At the r2SCAN level, Y3Zn11 (Immm) shows an electron-phonon resistivity at 300 K of 31.0 μΩ cm.